Computed values

hybrid DFT (HSE06) run on Si2N2O (space group Cmc21), (010) surface, 11.0 Å film finished: calculated VBM–CBM gap = 4.6 eV
DFT (LDA) run on Hf2S7SeSn2 (space group P1) finished: calculated VBM–CBM gap = 0.2 eV